Computed values

Nb2SiSe4 (space group P21/c) by HSE06 → computed minimum vertical gap between the valence and conduction bands 0.59 eV, computed Eg (with SOC) 0.46 eV
barium lead iridium oxide (Ba2PbIrO6) (space group C2/m) by HSE06 → computed minimum vertical gap between the valence and conduction bands 0.92 eV
Li8GeO6 (space group P63cm) by HSE06 → computed minimum vertical gap between the valence and conduction bands 5.50 eV, computed Eg (with SOC) 5.49 eV
cesium manganese bromide (CsMnBr3) (space group P63/mmc) by HSE06 → computed minimum vertical gap between the valence and conduction bands 4.75 eV
potassium scandium uranium selenide (K3Sc2USe6) (space group C2/m) by r2SCAN+rVV10 → computed minimum vertical gap between the valence and conduction bands 0.29 eV
rubidium manganese scandium sulfide (Rb3MnSc2S6) (space group C2/m) by HSE06 → computed minimum vertical gap between the valence and conduction bands 1.46 eV
Nb3IBr7 (space group P3m1) by HSE06 → computed minimum vertical gap between the valence and conduction bands 1.22 eV
C6H4ClN3O4 (space group P21) by HSE06 → computed minimum vertical gap between the valence and conduction bands 3.05 eV, computed Eg (with SOC) 2.97 eV